{"compound": "amorphous In-Ga-Zn oxide (In:Ga:Zn = 1:3:2)", "system": "12 O atoms (those within 4 Å of the defect) at an O vacancy holding one H (charge -1; as H on metal; the missing O was bonded to 1 In and 2 Ga; nearest metals Ga at 1.8 Å, Ga at 2.0 Å, Ga at 2.8 Å, In at 3.0 Å and Zn at 3.3 Å)", "method": "DFT-r2SCAN", "remark": "not checked against measurements; a learned potential made the glass; metals trap two of the electrons, and in HSE06 such forms are almost never as stable as charge +1; includes a lasting rearrangement of the glass; without the cell's charged background, about 0.2 eV higher per unit of positive charge", "mean initial-state ΔEB(O 1s) relative to the same atoms with no defect [eV]": -0.23}
{"compound": "low-density a-InGaZnO₄ model with ρ = 5.53 g·cm⁻³", "system": "Zn atom (bonded to 4 O; 3.52 Å from the defect) at an O vacancy (charge 0; the missing O was bonded to 1 In, 2 Ga and 1 Zn; nearest metals Ga at 1.7 Å, Zn at 1.8 Å, In at 2.4 Å, Ga at 2.5 Å and Ga at 3.4 Å)", "method": "DFT-r2SCAN", "remark": "such values missed their lab check; a learned potential made the glass", "⁶⁷Zn quadrupolar coupling constant C_Q [MHz]": -24.4, "EFG tensor asymmetry": 0.59}
{"compound": "the reaction SiI* + H* → HI* + Si* on Ni/Si-terminated NiSi(111)", "method": "rev-vdW-DF2", "remark": "this method missed its lab check", "activation barrier with respect to the separately adsorbed reactants [eV]": 1.61}
{"compound": "monoclinic hafnium oxide", "system": "complex of a vacancy on the oxygen sublattice and a niobium-for-hafnium substitution, on the O site with 4 Hf neighbours at a mean 2.20 Å, net spin 2 μB at charge -1 and 1 μB at charge -2", "method": "DFT-r2SCAN", "remark": "the host also self-traps holes; such values missed their lab check", "photoluminescence linewidth at 0 K for recombination of a valence-band hole with the defect in charge state -2 [eV]": 0.46}
{"compound": "T-phase (P42/nmc) Hf₀.₅Zr₀.₅O₂ (001) film with 2 layers of metal ions and vacuum on both sides", "system": "indexed on a 3.6 × 3.6 × 5.2 Å cell, Hf and Zr in alternate planes, with 2 H2O taken up on each face per 26 Å² cell", "method": "LDA on r2SCAN+rVV10 geometries", "remark": "not checked against measurements; the film left that phase as it relaxed, and what it became depends on the search; sensitive to the arrangement of H", "absolute difference in E_vac between the top and bottom surfaces [eV]": 0.01}
{"compound": "amorphous SiO2 with 4.1 OH per nm²", "system": "O atom (in a molecule with no bond to the surface; bonded to H and C; donating an H bond to O) of intact adsorbed HCOOH, coverage 0.69 per nm²", "method": "PBEsol ΔSCF on r2SCAN+rVV10 geometries", "remark": "not checked against measurements; one small patch, and a learned potential made the glass; the surface is metastable, as it has a lower form", "BE(O 1s) − BE(O 1s of O bonded to H and C in gaseous HCOOH) [eV]": -0.76}
{"compound": "gaseous Sn(C8H14NS2)2(Me)2 (C8H14NS2 has SMILES CN(C(=S)[S-])C1CCCCC1)", "system": "from the crystal with space group Pnma, 4 formula units per primitive cell", "method": "rev-vdW-DF2", "total dipole moment [D]": 3.72, "average Sn–S bond length [Å]": 2.569, "average Sn–C bond length [Å]": 2.153}
{"compound": "(111) surface of TiN with a full NH overlayer where the next nitrogen layer would lie", "system": "Si atom (in C3H9Si; bonded to 3 C, and to N of the surface) of the adsorbed product of the step N-H* + SiMe3(NMe2) → N-SiMe3* + HNMe2, coverage 1.08 per nm²", "method": "r2SCAN ΔSCF on r2SCAN+rVV10 geometries", "remark": "not checked against measurements; an idealized termination; the product may have lower forms; the hole is probably overscreened in this small cell", "core-level Si 2p3/2 binding-energy shift (relative to Si bonded to N and 3 C in gaseous SiMe3(NMe2), after adding the adsorbate-free surface's work function) [eV]": -2.43, "final-state (screening) part of the Si 2p3/2 shift (relative to Si bonded to N and 3 C in gaseous SiMe3(NMe2), after adding the adsorbate-free surface's work function) [eV]": -1.91}
{"compound": "gas-phase dissociative ionization e⁻ + InH3(OMe2) → InH2(OMe2)⁺ + H + 2 e⁻", "method": "PBE0-D3(BJ)//ωB97X-D3(BJ)", "remark": "not checked against measurements", "thermochemical threshold at 0 K [eV]": 8.58}
{"compound": "lithium- and boron-codoped wurtzite ZnO, with 16.7% and 16.7% of cation sites occupied, respectively", "system": "stress-free, one quasi-random Zn32Li8B8O48 cell, single domain", "method": "DFT-r2SCAN", "remark": "not checked against measurements", "piezoelectric stress coefficient e33 [C m⁻²]": 1.22, "piezoelectric stress coefficient e31 [C m⁻²]": -0.44, "piezoelectric stress coefficient e15 [C m⁻²]": -0.35, "piezoelectric stress constant e31,f of a clamped thin film [C m⁻²]": -1.04}
{"compound": "Ga-substituted wurtzite AlN (66.7% cation-site substitution)", "system": "stress-free, one quasi-random Ga32Al16N48 cell", "method": "DFT-r2SCAN", "cell parameter a [Å]": 3.157, "c lattice parameter [Å]": 5.124}
{"compound": "formation of MoH(O)(OH)F₂ from MoO₂F₂ and H₂ via gas-phase addition", "method": "PW6B95-D3(BJ)//ωB97X-D3(BJ)", "remark": "not checked against measurements", "enthalpy change from reactants to products at 298 K [kJ/mol]": 52.7}
{"compound": "the reaction CHCHCHCC* → CHCHCC* + CH* on Cu(111)", "method": "RPBE//rev-vdW-DF2", "Ea from the adsorbed reactant [eV]": 1.86}
{"compound": "an isolated pair of neutral O and Ni atoms", "system": "lowest electronic state found, head-on collision, by centre-of-mass energy", "method": "scalar-relativistic r2SCAN", "remark": "not checked against measurements", "distance of closest approach at 1000 eV [Å]": 0.3827, "distance of closest approach at 3000 eV [Å]": 0.2392}
{"compound": "cyclo[CCHCH2CH(O)CHCH] adsorbed on Ru(10-15)", "method": "rev-vdW-DF2", "remark": "this method missed its lab check", "E_form (ref. H₂O(g), CH₄(g), H₂(g)) [eV]": 4.96}
{"compound": "H-decorated O vacancy near the interface of amorphous Al₂O₃ on amorphous InGaZnO₄", "system": "0.2 Å into the amorphous InGaZnO4 from interface 1", "method": "DFT-HSE06", "remark": "one site in one model; a lower structure may be missing; includes a wider rearrangement of the stack; not checked against measurements", "E_bind (> 0 if bound) relative to interstitial H 4.7 Å into amorphous InGaZnO₄, EF at CBM (a-InGaZnO₄) [eV]": -0.36}
{"compound": "Mo(cyclo[C(CH2)CHCHCHCHCH])(PhMe) adsorbed on Mo(110)", "method": "rev-vdW-DF2", "remark": "this method missed its lab check", "formation energy, ΔE_form, using solid Mo, CH₄ gas and H₂ gas as references [eV]": 10.20}
{"compound": "reaction MoCl₅(gas) + 13/2 SiHCl₃(gas) ⟶ MoSi₂(solid) + 9/2 SiCl₄(gas) + 13/2 HCl(gas)", "method": "rev-vdW-DF2", "remark": "this method missed its lab check, putting depositions too far uphill", "ΔEel for the reaction [eV]": 0.38, "reaction free energy at 200 °C with each gas at 1 bar [eV]": -1.34, "reaction free energy at 300 °C with each gas at 1 bar [eV]": -1.67, "reaction free energy at 400 °C with each gas at 1 bar [eV]": -2.01}
{"compound": "C₇H₅N₂⁻ in aqueous solution", "system": "singlet; ligand, in any protonation state: benzimidazole", "method": "B3LYP-D4/C-PCM with no outer waters", "zero-point energy [kJ/mol]": 276.9}
{"compound": "H at the coincidence interface of Ru(0001) with N-terminated TiN(111)", "system": "one solute atom per 1.01 nm², matched at 16:13 surface cells, rotated by 13.9°, TiN strained by 0.3% and 0.3%", "method": "DFT-PBEsol", "remark": "the same calculation in r2SCAN missed its lab check; an idealized interface, with no sites tried inside the TiN", "change in Griffith work of interfacial separation per solute atom (Rice-Wang, negative if embrittling), solute on the ruthenium fracture surface [eV]": -0.94}
{"compound": "reconstructed fluorinated monoclinic ZrO₂(1̄11) surface bearing F, after replacement of 1.5 O atoms per nm² with 2 F each", "system": "1.33 nm² cell", "method": "r2SCAN+rVV10", "remark": "a rebuilt layer, which a real surface needn't reach", "number of broken back bonds per cell": 6}
{"compound": "TiSi₂ (titanium disilicide)", "space_group": "Fddd, no. 70", "system": "free-standing [001] NW (diameter 0.79 nm), with a the shortest axis and c the longest, 30 atoms per repeat, as Ti10Si20", "method": "RPBE on rescaled r2SCAN geometries", "remark": "not checked against measurements; partly reconstructed from the ideal cut", "energy ΔE above the bulk crystalline phase (T = 0 K) [eV per atom]": 0.758, "excess energy normalized by the nominal surface area at 0 K [J m-2]": 1.68}
{"compound": "zinc-blende GaAs", "space_group": "F-43m", "system": "Hf on Ga's site, charge +1, atom: Ga with 4 As at 2.44 to 2.48 Å, 4.1 Å from the defect", "method": "DFT-r2SCAN", "ground-state Bader charge of Ga [e]": 0.67, "Bader charge difference Δq of Ga (defective minus pristine crystal) [e]": 0.00}
{"compound": "neighbouring pair of Se vacancies, one in the top and one in the bottom Se sublayer, in free-standing monolayer 1T-SnSe₂", "method": "DFT-HSE06", "most positive thermodynamically stable charge [e]": 2, "lower end of the range of stable charges [e]": 0.00}
{"compound": "hydrogen-passivated Si(100)-2×1 surface with one hydrogen atom on each dimer atom", "system": "etch step (*Si)2(*SiH)Si(NH2) + HF(g) → (*Si)2SiF(NH2) + *SiH2 (HF breaking the Si-Si dimer bond), 1.18 nm² cell", "method": "rev-vdW-DF2//r2SCAN+rVV10", "remark": "r2SCAN+rVV10 missed its lab check on barriers", "barrier height ΔE‡ above the adsorbed pre-reaction complex [eV]": 1.53, "relative TS energy (separated reactants = 0) [eV]": 0.98, "energy barrier for the reverse reaction [eV]": 2.35}
{"compound": "reaction TiCl4* + Si* → TiCl3* + SiCl* on Si-terminated TiSi(210) (axes b < c < a)", "method": "harmonic transition-state theory on RPBE//rev-vdW-DF2", "log10 of the reverse rate constant in s⁻¹ at 300 °C, per site at unit coverages": 4.8}
{"compound": "loss of one N(CH₃)₂ ligand from Al(N(CH₃)₂)2Cl* to form Al(N(CH₃)₂)Cl* and N(CH₃)₂* on aluminum-terminated Al₃Ti(110)", "method": "harmonic transition-state theory on optB88-vdW//rev-vdW-DF2", "remark": "the same calculation in rev-vdW-DF2 missed its lab check on barriers", "log10(kf/s⁻¹) at 200 °C": 4.4, "log10(kf/s⁻¹) at 300 °C": 6.0, "log10(kf/s⁻¹) at 400 °C": 7.1, "log10 of the reverse rate constant in s⁻¹ at 300 °C, per site at unit coverages": 5.5, "log10 of the reaction probability per gas-surface collision at 300 °C": 0.0}
{"compound": "deposition reaction Rh(CH₂CHCH₂)₃ + Al(CH₃)₃ → RhAl + 2 CH₃CHCH₂ + 3 C₂H₄ (solid RhAl, all other species gaseous)", "method": "ωB97M-V with measured sublimation enthalpies and rev-vdW-DF2's formation energy of the solid", "remark": "this method missed its lab check", "heat of reaction at 298 K (ΔH) [eV]": -2.43}
{"compound": "vacant O site near the boundary between non-crystalline HfO₂ and non-crystalline In₂O₃", "system": "6.5 Å into the amorphous In2O3 from interface 2, total charge 0, reaction: the O vacancy + H2 → 2 H on its cations", "method": "DFT-r2SCAN", "remark": "one path at one site in one model; only H's modes are counted; not checked against measurements", "zero-point energy of the transition state minus that of the reactant state, with hydrogen [eV]": -0.130, "ΔE_ZPE‡ (forward, D) [eV]": -0.092, "ΔZPE‡_rev (H) [eV]": -0.096, "ZPE(transition state) − ZPE(final state) for deuterium [eV]": -0.068, "ZPE correction to ΔE_rxn with ordinary hydrogen (protium) [eV]": -0.034, "ZPE correction to the reaction energy (D) [eV]": -0.024}
{"compound": "4H-silicon carbide", "system": "complex of a fluorine-for-carbon substitution and an arsenic-for-silicon substitution, in its lowest form at each charge", "method": "DFT-HSE06", "remark": "it may have changed its form; not checked against measurements", "change in defect formation energy at -2% biaxial strain in the (001) plane for charge state 0 [meV]": -49, "change in defect formation energy at +2% biaxial strain in the (001) plane for charge state 0 [meV]": -762}
{"compound": "N replacing O near the interface of an amorphous HfO₂ layer on amorphous InGaZn₄O₇", "system": "6.7 Å into the amorphous InGaZn4O7 from interface 1", "method": "HISS", "remark": "one site in one model; a metastable level in HSE06; the same calculation in HSE06 missed its lab check", "defect level (0/-1) above EV of a-InGaZn₄O₇ [eV]": 2.14}
{"compound": "gaseous InH2(NHMe)", "system": "name: dihydrido(methylamido)indium", "method": "B2GP-PLYP-D3(BJ)//ωB97X-D3(BJ)", "remark": "not checked against measurements", "vertical ionisation energy (VIE) [eV]": 8.40, "adiabatic IP [eV]": 7.84, "AEA [eV]": 0.27, "anion VDE [eV]": 1.00}